First-principles data

| compound | system | theory | remark | H–Si distance for the bond formed in the reaction, in the product [Å] |
|---|---|---|---|---|
| otherwise clean 2×1-reconstructed Si(001) with one C atom at the closest like top site that shares no bond with the site | reaction PH2* → PH* + H* (decomposition of an adsorbed fragment; the group's H moves to a surface Si atom that is two bonds from its site) at the two atoms of one dimer (Si-PH2 and Si-H), 2.36 nm² supercell | r2SCAN+rVV10 | a bare dimer is flat rather than buckled in some state | 1.49 |